First-principles data

formula, symmetry, system, functional, remark, result
gaseous SnEtCl3, -, name: trichloro(ethyl)tin, ωB97M-V without VV10//ωB97X-D3(BJ), -, dipole moment 3.61 D
the aqueous cleavage of the Ti-N bond of Ti(OH)3-NHTi(OH)3 (a cluster model of the oxidised surface of a nitride of Ti) by acid hydrolysis with H3O⁺, -, "3 further explicit waters, etchant at 1 mol/L, hydrolysis", ωB97M-V/SMD//B3LYP-D4, "this method missed its lab check; the change with temperature is unreliable; the metal has fewer neighbors than in many solids, so may react far more easily than its film; the metal may hold too few waters; ωB97M-V's barriers on metals are below measured ones; forms with a further bridge, which can be much lower, were left out", "Gibbs energy barrier at 80 °C (largest rise from the reactants or any minimum reached first) 22.4 kJ/mol; log10 of the Eyring rate per bond in s⁻¹ (80 °C, 1 mol/L of etchant) 9.6; Gibbs energy barrier at 160 °C (largest rise from the reactants or any minimum reached first) 19.7 kJ/mol; log10 of the Eyring rate per bond in s⁻¹ (160 °C, 1 mol/L of etchant) 10.6"
Al4Ca, I4/mmm, "disorder due to antisite defects, long-range order parameter 0.00, where 1 is ordered and 0 random, atoms at rest, averaged over directions", LDA + Kubo-Greenwood on PBEsol geometries, "not checked against measurements; the lattice partly rebuilt itself on relaxing; a cell changed shape, which a film might not allow", residual resistivity 82.7 μΩ cm
splitting of Pt(CO)2(PF3)⁺ in vacuum into neutral Pt(CO)2 and the PF3 cation, -, -, ωB97M-V//ωB97X-D3(BJ), not checked against measurements, dissociation energy at 0 K 4.14 eV
gaseous Mo(cod), -, "name: (1,5-cyclooctadiene)molybdenum", binary-encounter-Bethe (BEB) theory on Hartree-Fock orbitals with an ωB97M-V threshold, not checked against measurements; Hartree-Fock's electronic state may differ from DFT's, total electron-impact ionization cross section at 8 eV 0.381 Å²; total electron-impact ionization cross section at 10 eV 1.43 Å²; total electron-impact ionization cross section at 12 eV 3.08 Å²; total electron-impact ionization cross section at 15 eV 6.29 Å²; total electron-impact ionization cross section at 20 eV 12.0 Å²; total electron-impact ionization cross section at 30 eV 19.8 Å²
ferroelectric Pca2_1 Hf0.5Zr0.5O2(001) film sandwiched between Mo(110) electrodes under short-circuit conditions, -, "8 cation planes thick, ordered alloy, bcc Mo strained to fit the film, abrupt single-domain model, polarization counted from cubic fluorite", PBEsol with a finer k-mesh on r²SCAN+rVV10 geometries, the same calculation in HSE06 missed its lab check, electron barrier (interface that the polarization points away from) 1.40 eV; electron barrier (interface that the polarization points toward) 1.19 eV; hole barrier (interface that the polarization points away from) 2.64 eV; hole barrier (interface that the polarization points toward) 2.85 eV
"amorphous multicomponent oxide with In, Ga and Zn cations in a mole ratio of 2:1:2", -, "O atom (of a hydroxyl; neighbours Zn at 1.94 Å (which has 4 O), Ga at 2.14 Å (5 O), In at 2.25 Å (4 O); H at 1.001 Å; 1.0 Å from the defect) at interstitial H (charge -1; as a hydroxyl; nearest metals Zn at 2.4 Å, Ga at 2.5 Å, Ga at 2.6 Å, In at 2.8 Å and Ga at 2.8 Å)", r²SCAN, "not checked against measurements; a learned potential made the glass; the structure isn't a minimum in HSE06; it may ionize in a larger cell; metals trap two of the electrons, and in HSE06 such forms are almost never as stable as charge +1; includes a lasting rearrangement of the glass; without the cell's charged background, about 0.2 eV higher per unit of positive charge; with the core hole its sign may differ", initial-state O 1s binding-energy shift (relative to its element's mean in the defect-free film) 0.26 eV; initial-state O 1s binding-energy shift (relative to the same atom without the defect) 0.33 eV
the reaction Mo((CH3)3CN)2(N(CH3)2)* → Mo((CH3)3CN)2* + N(CH3)2* on Si-terminated hexagonal MoSi2(10-11), -, -, rev-vdW-DF2, -, Mo-N distance in the transition state (breaking bond) 3.11 Å; magnitude of the transition state's imaginary frequency (rigid slab) 34 cm-1; net Bader charge on the adsorbate in the transition state -1.02 e; zero-point correction to the forward barrier -0.04 eV
gas-phase reaction SnCl4 → SnCl3 + Cl, -, -, r²SCAN-D4//PBE0-D3(BJ), -, bond dissociation enthalpy at 298 K 339.5 kJ/mol
bare Mo(110), -, "ordered monolayer of the carboxylic acid C19H38O2 (R-COOH → RCOO* + ½ H2, R = octadecyl), 4.77 molecules per nm², 1 per cell", rev-vdW-DF2, not checked against measurements, work function of the uncoated surface 4.82 eV
TaN, Fm-3m, "in tension along [110], other stresses relaxed", r²SCAN, "in r2SCAN the structure is unstable, or nearly so, even before it's strained", strain energy (at 7.5% tensile strain) 28.0 meV/atom
"near-interface regular oxygen atom, a-Al2O3 on a-In3GaZn2O8", -, "6.8 Å into the amorphous In3GaZn2O8 from interface 1, total charge +1, reaction: O-H → H on another O, sought towards the channel's middle", HSE06, one path at one site in one model; the products have a lower arrangement; not checked against measurements, reverse barrier 0.14 eV